Simulation summary

* zinc sulphide (R3m): B3LYP magnetic moment 0.00 μB/atom
* ErAgTe2 (P-421m): r²SCAN+rVV10 (remark: 4f moments left out) magnetic moment 0.00 μB/atom
* AgZn7 (Fm-3m): DFT-r2SCAN magnetic moment 0.00 μB/atom
* ordered Mg0.5Cd0.5Po (R3m): r²SCAN+rVV10 magnetic moment 0.00 μB/atom
* CdZnAlSbTe2 (Cm): DFT-r2SCAN magnetic moment 0.00 μB/atom
* MgV2O5 (Cmcm): DFT-HSE06 magnetic moment 0.00 μB/atom
* Ba3(BO3)As (P63/mmc): r²SCAN0 magnetic moment 0.00 μB/atom
* FeHfCl6 (P-31c): r²SCAN+U+rVV10 (remark: the magnetic order is undecided) magnetic moment 0.00 μB/atom
* BaTi2O5 (C2): DFT-r2SCAN magnetic moment 0.00 μB/atom
* Ba2Cd3In (Cm): r²SCAN+rVV10 magnetic moment 0.00 μB/atom
* Ho4PtCd (F-43m): DFT-r2SCAN (remark: 4f moments left out) magnetic moment 0.00 μB/atom
* Cs2Cu2ZrSe4 (C222): r²SCAN+rVV10 magnetic moment 0.00 μB/atom